DFT results

RbLi2CrO4 (space group I-42m), spin polarization neglected by PBEsol => volume 13 Å^3/atom
BaTiV2O8 (space group P-3m1) by r²SCAN => bulk modulus K 79 GPa
CaSrPBr (space group R3m) by r²SCAN => Debye temperature (elastic) 271.1 K
SrAg4Zn (space group P-6m2), +3% biaxial strain in (0001), no Poisson relaxation by optB88-vdW => density of states N(E) averaged over approximately EF ± 0.2 eV 0.432 states/eV per atom, strain energy per atom 14.53 meV atom⁻¹, mean in-plane stress (negative in compression) 3.296 GPa
Cu2Al4AsPSe4 (space group C222) by PET-OMAD-S (machine-learned potential) => volume 21 Å^3/atom
NbRe2S2Se4 (space group P3m1) by LDA => density of states N(E) averaged over approximately EF ± 0.2 eV 0.854 states/eV per atom
H3PSe4 (space group Cm) by HSE06+D3 => volume 24 Å^3/atom
Co2AgGe4 (space group R-3m) by PBEsol => formation energy -0.1 eV per atom